First-principles data

formula & symmetry & case & theory & average DOS within approximately ±0.4 eV of the Fermi level [states/eV per atom] \\
\hline
rhombohedral Al1 Bi7 Ga6 & R3m, no. 160 & in the Ga6AlSb7 lattice & r2SCAN+D4 & 0.050 \\